First-principles data

K8Pb2O9 [P1] by r2SCAN -> bulk modulus 33 GPa
NiCu2SiO6 [R3] by r²SCAN+U -> bulk modulus 214 GPa